DFT results

[ωB97M-V//ωB97X-D3(BJ)] gas-phase dissociative electron attachment e⁻ + Te(vinyl)Cl → TeCl⁻ + C2H3 (remark: not checked against measurements): reaction threshold energy from thermochemistry at 0 K = 0.27 eV